When trimethylsiloxy-functionalized α-cristobalite SiO₂(101) (2.4 OSiMe3 and 2.4 OH per nm²) with adsorbed TaCl₅ (molecularly adsorbed at 0.61 per nm²) is calculated with r2SCAN+rVV10 (remark: distant slab atoms move, so it may depend on the cell's size; one of several forms of this termination), the deformation energy of the surface is 0.70 eV, the deformation energy of the adsorbate is 0.38 eV, the adsorbate-surface interaction energy E_int at the adsorbed geometry is -1.98 eV, the E_ads,nl (nonlocal dispersion part of the adsorption energy) is -0.78 eV, the ΔE_ZPE on adsorption is 0.03 eV and the maximum harmonic frequency of the adsorbate is 399 cm⁻¹.